- Cs2PoI6(111) surface in Fm-3m, 13.5 Å film: r²SCAN surface energy γ 0.06 J m-2
- V2CrGaO6 in R3, neutral interstitial vanadium, 40-atom cell: HSE06 theoretical HOMO-LUMO energy gap ΔEHL 0.564 eV, net spin magnetization integrated over the cell 9 μB, largest atomic spin magnetic moment 2.493 μB
- LaRu2In2B in P4/mmm, C substituting for B, 1 in 4: LDA (remark: doubtful: it includes the strain energy of another functional's geometry) substitutional energy 0.93 eV
- ThTlTe2Br(010) surface in P21/m, 6.7 Å film: r²SCAN average nearest-neighbour interatomic distance 2.971 angstrom, distance between the top and bottom atomic planes of the slab 8.752 angstrom, minimum interatomic distance 2.746 angstrom